Simulation summary

## Zr4CN3 [C2/m]
r2SCAN meta-GGA results
formation energy: -1.74 eV atom⁻¹

## thallium uranium oxide (TlUO3) [Pm-3m, no. 221]
r2SCAN meta-GGA results
formation energy: -2.77 eV atom⁻¹

## Zr-Tc-Au compound Zr6Tc5Au [Immm, no. 71]
r2SCAN meta-GGA results
formation energy: -0.48 eV atom⁻¹

## Heusler InPd2Sc [Fm-3m, no. 225]
r2SCAN meta-GGA results
formation energy: -0.88 eV atom⁻¹

## AsIn4Sb3 [I-42m, no. 121]
r2SCAN+rVV10 results
formation energy: -0.23 eV atom⁻¹

## strontium orthogermanate [P21/c, no. 14]
HSE06 hybrid DFT results
formation energy: -2.58 eV atom⁻¹

## strontium indium rhodium oxide (Sr3InRhO6) [R-3c, no. 167]
r2SCAN+rVV10 results
formation energy: -2.44 eV atom⁻¹

## CNb3Si [Cmcm, no. 63]
r2SCAN+rVV10 results
formation energy: -0.73 eV atom⁻¹